Simulation summary

When TlY5Se8 in I-4, tetragonal is calculated with r²SCAN+rVV10, the density ρ is 6.27 g cm⁻³ and the cohesive energy (E_coh) is 5.22 eV atom⁻¹. When MgGa2Te2Br2 in P3m1, trigonal is calculated with r²SCAN+rVV10, the density ρ is 4.71 g cm⁻³, the energy relative to the most stable decomposition products is 17 meV per atom and the cohesive energy (E_coh) is 3.22 eV atom⁻¹. We ran PBE on LaB3O6 in Cccm and found that its density ρ is 4.03 g cm⁻³, its energy relative to the most stable decomposition products is 64 meV per atom and its cohesive energy (E_coh) is 6.87 eV atom⁻¹. Experimentally, LaB3O6 (monoclinic, C2/c) has a density of 4.18 g/cm³ (single crystal). When Lu2TeI2 in P-3m1, trigonal is calculated with r²SCAN+rVV10, the density ρ is 7.57 g cm⁻³, the cohesive energy (E_coh) is 4.20 eV atom⁻¹ and the density of states at the Fermi level is 0.395 per eV per atom. We ran r²SCAN+rVV10 on NaBaSb in P-62m, hexagonal and found that its density ρ is 4.47 g cm⁻³, its energy relative to the most stable decomposition products is -81 meV per atom and its cohesive energy (E_coh) is 3.12 eV atom⁻¹. When AcMnSi in I41md, tetragonal is calculated with r2SCAN, the density ρ is 6.77 g cm⁻³, the energy relative to the most stable decomposition products is 26 meV per atom and the cohesive energy (E_coh) is 4.31 eV atom⁻¹. When EuCd(CO3)2 in R-3, rhombohedral is calculated with r2SCAN, the density ρ is 4.98 g cm⁻³, the energy relative to the most stable decomposition products is 28 meV per atom, the cohesive energy (E_coh) is 5.47 eV atom⁻¹ and the density of states at the Fermi level is 0.11 per eV per atom. We ran r²SCAN+rVV10 on Bi2HgO2Br2 in I4/mmm, tetragonal and found that its density ρ is 8.32 g cm⁻³ and its cohesive energy (E_coh) is 3.13 eV atom⁻¹.